crystal & system & method & remark & e²qQ/h (⁹¹Zr) [MHz] & spin-up minus spin-down electron count in the atom's Voronoi cell [electrons] \\
\hline
m-zirconia & $\mathrm{N_{O}}$-$\mathrm{F_{i}}$ associate, charge -1, spin 1/2, on the O site with 3 Zr at a mean 2.09 Å, about C1 symmetry, nucleus: Zr with 6 O at 2.05 to 2.32 Å and 1 N at 2.18 Å, 2.18 Å from the atom with the most spin & DD-PBE0 on HSE06 geometries & this charge is never the stable one & -33.4 & -0.009 \\